HSE12s run on rhombohedral Sb (R-3m), under biaxial strain of +3% in the (10-10) plane finished: lowest q = 0 optical phonon frequency ν_opt (minus sign if imaginary) = 123.2 1/cm
DFT-LDA run on Ga4AlP4As (I-4m2) finished: lowest q = 0 optical phonon frequency ν_opt (minus sign if imaginary) = 71.32 1/cm